Computed values

NbV2In (P4/mmm) | HSE06 | density of states within about 0.4 eV of the Fermi level 0.551 states/eV per atom | highest zone-centre vibration of the computed cell 294.2 cm⁻¹ | energy of mixing from Nb3In and V3In in the P4/mmm structure 71.46 meV/atom
NbZrC (P3m1) | optB88-vdW | calculated band gap 0.00 eV
Mg₃PdAl₃Ge₂ (P-62m, No. 189) | PET-MAD-S 1.6 (machine-learned potential) | bulk modulus 70 GPa
B₂NP (P-4m2, No. 115) | PBEsol | formation energy -0.38 eV per atom
Sc₆Si₂GeSe₃ (C2/m, No. 12) | PBEsol | formation energy -1.25 eV per atom
Nb₂Mo (P4/mmm, No. 123) | LDA (VWN) | density of states within about 0.4 eV of the Fermi level 0.964 states/eV per atom
Mg₂CdZnTe₄ (Cm, No. 8), -1.5% strain applied along the [010] axis | PET-OMat-S (machine-learned potential) | volume 33.5 Å³ per atom
Mg₄SiGeO₈ (I-4, No. 82) | r2SCAN+D3(BJ)-ATM | mean electronic relative permittivity 2.752 | long-wavelength refractive index (mean over directions) 1.659 | birefringence (extraordinary less ordinary index) -0.010